Computed values

With HSE06-D3(BJ)//r2SCAN+rVV10, we obtain for the reaction O-H* + AlCl3 → O-AlCl2* + HCl on SiOCH, modeled as methylated amorphous SiO2 with 2.8 Si-CH3 and 1.4 OH per nm² (1.45 nm² periodic slab model) (remark: r2SCAN+rVV10 missed its lab check on barriers; a lower path may exist; one patch of a glass that a learned potential made; the slab may have a lower form) an activation barrier (from the adsorbed state) of 0.81 eV and a transition-state energy (relative to the separated reactants) of -0.71 eV.
Calculations on the reaction Cl* + SiH3Cl → H* + SiH2Cl2 on Si(100)-(2×1), with one Cl on each dimer atom (1.18 nm² cell) with ωB97M-V//r2SCAN+rVV10 (remark: r2SCAN+rVV10 missed its lab check on barriers) yield an activation barrier (from the adsorbed state) of 1.54 eV and a transition-state energy (relative to the separated reactants) of 1.31 eV.